Calculated properties

| Formula | System | Functional | Remark | Induced OOP polarization at 1 MV/cm (dielectrically softer sense) [μC cm⁻²] | out-of-plane energy storage density at 1 MV/cm (softer polarity) [J/cm³] |
|---|---|---|---|---|---|
| rock-salt MgO supercell with 1 of its 16 Mg atoms replaced by Be | (111) film clamped to the lattice of VN, space group Cm, pseudocubic axes a ≤ b ≤ c, single domain at 0 K and fixed strain | r2SCAN+rVV10 with PBEsol's Born charges and ε∞ | not checked against measurements; r2SCAN+rVV10 missed a lab check of how strain shifts anatase's soft mode; r2SCAN+rVV10 misses the rise in permittivity seen in real (Be,Mg)O films | 0.79 | 0.40 |
| rutile-structured TiO$_2$ with 2 aluminum substituted for titanium and 1 missing oxygen atom per 8 formula units | single-domain epitaxial (110) film at 0 K, biaxial strain of +1%, fixed cell, most stable of the arrangements tested, Cm phase, ideal rutile frame with a ≤ b | LDA | the same calculation in r2SCAN+rVV10 missed its lab check; the cell is polar, so this may be a frozen ferroelectric's response; r2SCAN+rVV10 missed a lab check of how strain shifts anatase's soft mode; undoped rutile TiO2 comes out much too soft | 4.50 | 2.46 |
| SrTiO$_3$ (perovskite, 4 f.u. cell, 3 Ba in place of Sr) | lowest arrangement found, (110) film at -2% biaxial strain, space group Pmm2, pseudocubic axes a ≤ b, single domain at 0 K and fixed strain | PBEsol | the same calculation in r2SCAN+rVV10 missed its lab check; for one orientation of the dopants; the cell is polar, so this may be a frozen ferroelectric's response; r2SCAN+rVV10 missed a lab check of how strain shifts anatase's soft mode; omits the quantum motion that keeps real SrTiO3 non-polar | 5.39 | 2.88 |
| rutile-structured TiO$_2$ with 2 aluminum substituted for titanium and 1 missing oxygen atom per 16 formula units | SnO$_2$-clamped (101) epitaxial film, most stable arrangement identified, space group P1, ideal rutile axis convention, fixed-strain monodomain values at 0 K | r2SCAN+rVV10 with PBEsol's Born charges and ε∞ | this method missed its lab check; the rutile cell can't hold a distortion that may lower it; for one orientation of the dopants; r2SCAN+rVV10 missed a lab check of how strain shifts anatase's soft mode; undoped rutile TiO2 comes out much too soft | 7.72 | 3.94 |
| rutile-structured TiO$_2$ with 2 aluminum substituted for titanium and 1 missing oxygen atom per 8 formula units | most stable structure found, P1 symmetry, monodomain (110) film epitaxially constrained to MoO$_2$, axes referred to ideal rutile with a ≤ b, evaluated at fixed strain and 0 K | LDA | the same calculation in r2SCAN+rVV10 missed its lab check; the cell is polar, so this may be a frozen ferroelectric's response; r2SCAN+rVV10 missed a lab check of how strain shifts anatase's soft mode; undoped rutile TiO2 comes out much too soft | 6.11 | 3.19 |
| Al-substituted rutile TiO$_2$ with interstitial hydrogen (8-f.u. supercell, 1 Al_Ti, 1 H_i) | RuO$_2$-clamped (101) epitaxial film, most stable arrangement identified, space group P1, ideal rutile axis convention, fixed-strain monodomain values at 0 K | PBEsol | the same calculation in r2SCAN+rVV10 missed its lab check; for one orientation of the dopants; r2SCAN+rVV10 missed a lab check of how strain shifts anatase's soft mode; undoped rutile TiO2 comes out much too soft | 14.68 | 6.72 |
| SrTiO$_3$ (perovskite, 4 f.u. cell, 1 Zr in place of Ti) | (001) film, -1% biaxial strain, space group P1, pseudocubic axes with a ≤ b, single domain, T = 0 K, constant strain | PBEsol | the same calculation in r2SCAN+rVV10 missed its lab check; for one orientation of the dopants; the cell is polar, so this may be a frozen ferroelectric's response; its symmetry isn't settled; r2SCAN+rVV10 missed a lab check of how strain shifts anatase's soft mode; omits the quantum motion that keeps real SrTiO3 non-polar | 4.42 | 2.23 |
| rutile TiO$_2$ with 1 Ti replaced by Al and 1 by Ta in a supercell of 8 formula units | single-domain epitaxial (110) film at 0 K, biaxial strain of 0%, fixed cell, most stable of the arrangements tested, Cm phase, ideal rutile frame with a ≤ b | r2SCAN+rVV10 with PBEsol's Born charges and ε∞ | this method missed its lab check; for one orientation of the dopants; seems to include a switch that may be irreversible; the cell is polar, so this may be a frozen ferroelectric's response; r2SCAN+rVV10 missed a lab check of how strain shifts anatase's soft mode; undoped rutile TiO2 comes out much too soft | 22.84 | 6.74 |
| Al-substituted rutile TiO$_2$ with interstitial hydrogen (8-f.u. supercell, 1 Al_Ti, 1 H_i) | most stable structure found, P1 symmetry, monodomain (110) film epitaxially constrained to SnO$_2$, axes referred to ideal rutile with a ≤ b, evaluated at fixed strain and 0 K | r2SCAN+rVV10 with PBEsol's Born charges and ε∞ | this method missed its lab check; the cell is polar, so this may be a frozen ferroelectric's response; r2SCAN+rVV10 missed a lab check of how strain shifts anatase's soft mode; undoped rutile TiO2 comes out much too soft | 4.64 | 2.29 |
| rutile-structured TiO$_2$ with 2 aluminum substituted for titanium and 1 missing oxygen atom per 16 formula units | lowest arrangement found, (110) film at -1% biaxial strain, space group Fmm2, the ideal rutile cell's axes a ≤ b, single domain at 0 K and fixed strain | r2SCAN+rVV10 with PBEsol's Born charges and ε∞ | this method missed its lab check; the rutile cell can't hold a distortion that may lower it; functionals disagree on how polar it is; for one orientation of the dopants; seems to include a switch that may be irreversible; the cell is polar, so this may be a frozen ferroelectric's response; r2SCAN+rVV10 missed a lab check of how strain shifts anatase's soft mode; undoped rutile TiO2 comes out much too soft | 17.09 | 7.64 |
| perovskite polymorph of BaTiO$_3$ | (110) film clamped to the lattice of SrRuO3, space group Amm2, pseudocubic axes a ≤ b, single domain at 0 K and fixed strain | PBEsol | the same calculation in r2SCAN+rVV10 missed its lab check; the cell is polar, so this may be a frozen ferroelectric's response; r2SCAN+rVV10 missed a lab check of how strain shifts anatase's soft mode | 3.93 | 2.03 |
| rutile-structured TiO$_2$ with 1 magnesium substituted for titanium and 1 missing oxygen atom per 8 formula units | single-domain epitaxial (001) film at 0 K, biaxial strain of -2%, fixed cell, most stable of the arrangements tested, Cm phase, ideal rutile frame with a ≤ b | LDA | the same calculation in r2SCAN+rVV10 missed its lab check; the cell is polar, so this may be a frozen ferroelectric's response; r2SCAN+rVV10 missed a lab check of how strain shifts anatase's soft mode; undoped rutile TiO2 comes out much too soft | 6.51 | 3.21 |